DFT results

compound  symmetry  case  theory  average DOS within approximately ±0.2 eV of the Fermi level [states/eV per atom]
monoclinic HfWSe4  P2/m  +0.75% biaxial strain in the (001) plane  TASK  0.518
orthorhombic RuNiAu5Al  Pmm2  on the lattice of RuNiCu5Al  r2SCAN  0.588